Computed values

Mo at the Ru(0001)/O-terminated α-quartz SiO$_2$(0001) coincidence interface (A = 0.82 nm² per solute, coincidence lattice of 13:4 surface meshes, azimuthal rotation 13.9°, SiO$_2$ strained by -0.9% and -0.9%) was studied in DFT (r2SCAN) (remark: this method missed its lab check; an idealized interface, with no sites tried inside the SiO2; the fracture surfaces are metastable; the bare oxygen-rich face may have a lower form), where its Rice-Wang ΔW$_{sep}$ per solute, solute retained on the cleaved Ru surface (< 0 embrittling) equals 0.84 eV and its areal change in interface separation energy caused by the solute, solute left on the Ru surface equals 0.16 J/m². Within r²SCAN+rVV10, a 6-atom W cluster on bare β-Si3N4(0001) (unreacted with the surface) (remark: this method missed its lab check; rests on an intact structure that is metastable against reacting with the surface; the surface is metastable, as it has a lower form; the flat form isn't level) is found to have an energy of the heaped or upright form less the flat-lying form of -0.47 eV. a single gas-phase pair of neutral Ne and Rb atoms (lowest electronic state found, unrestricted calculation) was studied in scalar-relativistic r²SCAN, where its expectation value of S² at a separation of 3 Å equals 0.75. An O atom (bonded to 2 In and 1 Ga; to 3 In and 1 Ga without the defect; 3.09 Å from the defect) at an O vacancy (charge +2; the missing O was bonded to 3 In and 1 Zn; nearest metals In at 2.4 Å, In at 2.6 Å, Zn at 2.6 Å, In at 2.7 Å and In at 3.3 Å) in amorphous indium gallium zinc oxide with an atomic ratio of In:Ga:Zn = 4:1:1 was studied in DFT (r2SCAN) (remark: such values missed their lab check; a learned potential made the glass; the sign means little, as η is near 1), where its ¹⁷O C_Q equals -2.82 MHz and its EFG asymmetry parameter η equals 0.93. Within DFT (r2SCAN), cobalt hopping between interstitial positions in molybdenum carbide (Mo$_2$C) [Pbcn, #60] (axes a < c < b) is found to have a Bader charge on Co in the most stable configuration of -0.44 e, a Co magnetic moment in the lowest-energy configuration of 0.0 Bohr magnetons, a relaxation volume in the lowest-energy state of 11.2 Å3, a shortest Co–C interatomic distance in the most stable configuration of 2.01 Å and a shortest Co–Mo interatomic distance in the most stable configuration of 2.20 Å. A substrate-free layer, 0.64 nm thick, parallel to the (001) plane of titanium silicide (TiSi$_2$) [Fddd, #70] (axes chosen so that a < b < c, 3-atomic-layer slab, ordered oxygen overlayer on the upper surface, coverage 5.1 atoms nm⁻², 300 K, current in the [100] direction) was studied in RPBE on rescaled r²SCAN geometries (remark: not checked against measurements), where its ballistic Landauer conductance per unit width at μ − E$_F$ = -0.2 eV equals 2.87 G₀/nm, its ballistic Landauer conductance per unit width at μ − E$_F$ = -0.1 eV equals 2.62 G₀/nm, its ballistic Landauer conductance per unit width at μ − E$_F$ = +0.1 eV equals 3.14 G₀/nm and its ballistic Landauer conductance per unit width at μ − E$_F$ = +0.2 eV equals 4.06 G₀/nm. F-adsorbed Cu(110) (θ = 1.4 F/nm², initially adsorbate-free surface) (0.72 nm² surface cell) was studied in r²SCAN+rVV10, where its n$_{bb}$,broken per simulation cell equals 0.0. the reaction Rh(EtCp)(cod)(g) + 9/4 CH3CH2OH(g) → Rh(s) + 9/4 CH2CO(g) + 15/2 C2H4(g) (cod: 1,5-cyclooctadiene) was studied in CCSD(T) with measured sublimation enthalpies, where its reaction enthalpy ΔH at T = 298 K equals 7.01 eV. Within rev-vdW-DF2, solid Ti(C6H10NO2)2(OtBu)2 (C6H10NO2 has SMILES CC([O-])=CC(=O)N(C)C) (molecular crystal, space group C2/c, 2 formula units per primitive cell) (remark: this method missed its lab check on differences between like compounds; this functional's sublimation energies depend on the pseudopotentials) is found to have an electronic energy change on sublimation (no vibrational terms) of 155.0 kJ mol⁻¹, an enthalpy of sublimation at 298 K, estimated as the static sublimation energy minus 2RT of 150.1 kJ mol⁻¹, a negative of the intermolecular lattice energy of 165.6 kJ mol⁻¹ and a negative of the intramolecular strain energy in the crystal of -10.6 kJ mol⁻¹. An In atom (bonded to 5 O and 1 H; to 6 O without the defect; 1.93 Å from the defect) at an O vacancy holding two H (charge +2; as one H on metal and a hydroxyl; the missing O was bonded to 2 In and 2 Ga; nearest metals Ga at 1.8 Å, In at 2.0 Å, Ga at 2.4 Å, In at 2.6 Å and In at 3.7 Å) in amorphous InGaZnO$_4$ generated with a cooling rate of 270 K/ps was studied in DFT (r2SCAN) (remark: such values missed their lab check, which had only other elements; a learned potential made the glass), where its C_Q(¹¹⁵In) equals -139 MHz and its EFG asymmetry parameter η equals 0.73. Within DD-PBE0, N_O in amorphous In-Ga-Zn-O (In:Ga:Zn = 10:1:1) (n-type limit (E$_F$ at the CBM), chemical potentials set by ½N$_2$ and ½O$_2$, original first shell of the O site: Ga at 1.87 Å, In at 2.19 and 2.31 Å) (remark: a learned potential made the glass; not checked against measurements, and a related check on crystals missed; a single hole may be bound too weakly; one site in one model) is found to have an E$_f$ (q = 0) of 4.46 eV. the cleavage of the Ga-O bond in Ga(OH)$_2$(H$_2$O)-OSi(OH)$_3$ (a model cluster for Ga silicate) by aqueous HCl (reactants plus 3 explicit H2O, preformed etchant complex conc. 1 M, incoming group attaches to the metal first) was studied in ωB97M-V/SMD//B3LYP-D4 (remark: this method missed its lab check; includes the metal's uptake of water; the metal may hold too few waters; forms with a further bridge, which can be much lower, were left out), where its electronic energy ΔE of the product complex referenced to the free reactants equals -110.5 kJ mol⁻¹. Within DFT (r2SCAN), the ($\mathrm{Al_{Si}}$ + $\mathrm{Ge_{Si}}$) complex in alpha-quartz SiO$_2$ [P3$_2$21, #154] (in the q = -1 charge state) is found to have an O Bader charge (one atom, 0.7 Å from the defect center) of -1.40 e, an O Bader charge (one atom, 2.3 Å from the defect center) of -1.63 e, an O Bader charge (one atom, 2.4 Å from the defect center) of -1.47 e, an O Bader charge (one atom, 2.7 Å from the defect center) of -1.63 e, an O Bader charge (one atom, 2.8 Å from the defect center) of -1.47 e and an O Bader charge (one atom, 2.9 Å from the defect center) of -1.62 e. Within PBEsol (partly with r²SCAN force constants) + T-matrix and Boltzmann transport, Sb on C's site in C [Fd-3m] (neutral, 1 unpaired electron) (remark: the same calculation in r2SCAN missed its lab check; leaves out scattering by the defect's spin or reorientation; rough, as it's largely extrapolated to long waves; rough, as its electronic state depends on the k-points; the force constants are rough; sensitive to a small gap between the defect's levels) is found to have a 300 K lattice thermal conductivity at a defect density of 1E21 cm-3 of 107 W/m-K. Within transition-state theory on ωB97M(2)//PBE0-D3(BJ), the gas-phase reaction Ir(allyl)(CO)2 + NH3 → Ir(NH2)(CO)2 + propene (remark: not checked against measurements; the saddle lies below the separated products; the barrier from the reactants' complex may be much higher) is found to have a log10 of the pseudo-first-order rate constant in s⁻¹ at 100 Pa of co-reactant and 200 °C of -5.1, a log10 of the pseudo-first-order rate constant in s⁻¹ at 100 Pa of co-reactant and 300 °C of -3.8 and a log10 of the pseudo-first-order rate constant in s⁻¹ at 100 Pa of co-reactant and 400 °C of -2.8. the reaction SiHI* → SiI* + H* on Co/Si-terminated CoSi(100) was studied in r²SCAN+rVV10//rev-vdW-DF2 (remark: the same calculation in rev-vdW-DF2 missed its lab check; a bond is so stretched that an adsorbate may be little more than its pieces; the slab's lower magnetic state isn't used), where its forward barrier E$_a$,fwd, referenced to the adsorbed reactant equals 0.15 eV. Within LAK + Boltzmann transport with a constant relaxation time, Lu$_2$Pd$_2$Pb intermetallic [P4/mbm, #127] (cell and coordinates from the r²SCAN meta-GGA) (remark: the same calculation in r2SCAN missed its lab check on Hall coefficients for a constant mean free path) is found to have an ordinary Hall coefficient R$_0$ at 295 K in a weak field parallel to a (negative for electron-like carriers) of 1.66 ×10⁻¹⁰ m³/C, an initial slope dρ_H/dB of the ordinary Hall resistivity at 295 K for B ∥ c (negative if electron-like) of -0.984 ×10⁻¹⁰ m³/C and a direction-averaged initial slope dρ_H/dB of the ordinary Hall resistivity at 295 K (negative if electron-like) of 0.781 ×10⁻¹⁰ m³/C. CHOH adsorbed on Ni/Si-terminated NiSi(111) was studied in rev-vdW-DF2 (remark: this method missed its lab check), where its E$_f$ [CH$_4$(g)/H$_2$O(g)/H$_2$(g) reference] equals 1.21 eV. Within PBE0-D3(BJ)//ωB97X-D3(BJ), gaseous SeO2Cl (name: chlorodioxoselenium) (remark: not checked against measurements) is found to have a vertical ionization energy of 11.27 eV, an IE_ad (rearranged cation structure) of 9.84 eV, an electron affinity at the fixed neutral geometry of 3.81 eV and a vertical detachment energy (VDE) of the anion of 4.69 eV. An Al atom (bonded to 4 O at 1.72 to 1.78 Å; 3.4 Å from the defect's centre; 0.9 Å into the amorphous InGaZnO4 from the interface) at an O vacancy with added 2 F (charge 0; 0.5 Å into the amorphous Al2O3 from the interface) in a stack of amorphous Al2O3 on amorphous InGaZnO4 was studied in HSE06 ΔSCF (remark: atoms' shifts narrowly missed their lab check; one small model of the interface; includes a wider rearrangement of the stack; atoms move off their sites; the frozen core made Al's shifts 12% off in test molecules; the band offset between the layers probably has the wrong sign), where its Al 2p CLS vs. mean BE inside defect-free a-Al$_2$O$_3$ equals -0.39 eV. Within DFT (r2SCAN), the 90° Shockley partial in AlP [F-43m] (Burgers vector 1/6⟨112⟩, line along ⟨110⟩, glide plane (111), core structure: glide set, with the single-period reconstruction, dipole array with cores 19 Å apart) (remark: not checked against measurements; the cell has little or no gap, so it may not be converged) is found to have a d$_{min}$(Al-P) at the P core of 2.31 Å, a maximum Al–P bond length at the P core of 2.49 Å and a P-P bond length at the P core of 2.27 Å. Within r²SCAN-D4/SMD//B3LYP-D4, the aqueous reaction H2O + SiH(OH)(GeH3)2 → SiH(OH)2(GeH3) + GeH4 (undissociated molecules at 1 mol/L in pure water, no explicit solvent) (remark: checked against only a few measurements) is found to have a Δ$_r$G(25 °C) of -91.3 kJ mol⁻¹. Within scalar-relativistic CCSD(T), a single gas-phase pair of neutral Rb and Sb atoms (lowest state identified, atoms colliding head-on, vs. initial relative kinetic energy) (remark: not checked against measurements) is found to have a distance of closest approach r$_0$ at E = 1 eV of 2.512 Å, a distance of closest approach r$_0$ at E = 3 eV of 2.232 Å, a distance of closest approach r$_0$ at E = 10 eV of 1.872 Å, a distance of closest approach r$_0$ at E = 30 eV of 1.559 Å, a distance of closest approach r$_0$ at E = 100 eV of 1.225 Å and a distance of closest approach r$_0$ at E = 300 eV of 0.944 Å. Si on Hf's site in HfSiO4 [I41/amd] (charge -1, C1 symmetry, atom: the defect's Si, with 3 O as neighbours) was studied in DFT (r2SCAN), where its largest eigenvalue of the on-site force-constant matrix (all other atoms held fixed) equals 21.6 eV/Å², its second-largest eigenvalue of the single-atom Hessian (all other atoms frozen) equals 17.0 eV/Å² and its on-site IFC (softest axis, other atoms fixed) equals 13.9 eV/Å². a 4-atom Cu cluster on the bare TiN(100) surface (no chemical reaction with the support) was studied in r²SCAN+rVV10 (remark: this method missed its lab check), where its energy of the heaped or upright form less the flat-lying form equals -0.04 eV. Randomly placed Si vacancies in Pt2Si [I4/mmm] (6.1 per 100 lattice sites, or 18% of the Si sites) was studied in r²SCAN on PBEsol geometries (remark: even the perfect host changes shape in PBEsol, so it may not keep this structure), where its electronic density of states at the Fermi energy, N(E$_F$) equals 0.27 states/(eV atom). The reaction SiH3Cl(g) → SiH3* + Cl* (dissociative adsorption) at neighbouring atoms of two dimers in one row (bare Ge and bare Ge) on hydrogen-passivated (2×1) reconstruction of the silicon (001) surface, outside the reaction site (2.36 nm² surface cell) was studied in transition-state theory on r²SCAN+rVV10 (remark: this method missed its lab check on barriers), where its log10 of the number of barrier crossings per second per free site from the gas at 1 Torr, 400 °C equals 3.2, its log10 of the number of barrier crossings per second per free site from the gas at 1 Torr, 600 °C equals 3.0, its log10 of the number of barrier crossings per second per free site from the gas at 1 Torr, 800 °C equals 2.9, its log10 of the number of barrier crossings per second per free site from the gas at 1 Torr, 1000 °C equals 2.8, its common logarithm of the rate constant in s⁻¹ for the adsorbed reactant to cross the barrier at 400 °C equals 11.0 and its common logarithm of the rate constant in s⁻¹ for the adsorbed reactant to cross the barrier at 600 °C equals 11.2. near-interface oxygen vacancy in a-Al$_2$O$_3$/a-In$_3$GaZn$_2$O$_8$ (d$_{int}$ = 0.4 Å (in a-Al$_2$O$_3$, from interface #1)) was studied in TASK (remark: one site in one model; shallow levels aren't counted; a lower structure may be missing), where its stable charge state q for any E$_F$ in the a-In$_3$GaZn$_2$O$_8$ gap equals 2 e. Cl-for-Se substitution in a freestanding 1T-phase HfSe$_2$ monolayer was studied in rev-vdW-DF2, where its preferred charge state when the Fermi level lies at the middle of the band gap equals 1 e. Within optB88-vdW//rev-vdW-DF2, the reaction cyclo[CH2CH2CH2CHCH2CH2CHCH]* → cod* + H* on Al-terminated θ-CuAl2(001) (cod: 1,5-cyclooctadiene) (remark: not checked against measurements) is found to have a reaction energy relative to isolated adsorbed species, without coadsorbate interactions of 0.48 eV. The recoil ejection of F from the surface of fluorinated α-Al2O3(1-102), with 8.2 terminal F and 8.2 bridging F per nm² (kick along the outward normal to the F atom, which has 1 F-Al bond to the surface and lies 0.01 Å below the highest atom, 1.22 nm² cell at 0 K) was studied in DFT (r2SCAN), where its length of the F-Al bond anchoring it to the surface prior to recoil equals 1.63 Å, its QTAIM charge of the kicked F atom prior to the kick equals -0.81 e and its average QTAIM charge of the Al atoms directly bonded to it before the impulse equals 2.52 e. a single gas-phase pair of neutral Se and Pd atoms (lowest state identified, atoms colliding head-on, vs. initial relative kinetic energy) was studied in scalar-relativistic MP2 (remark: not checked against measurements), where its distance of closest approach r$_0$ at E = 1000 eV equals 0.640 Å and its distance of closest approach r$_0$ at E = 3000 eV equals 0.4609 Å.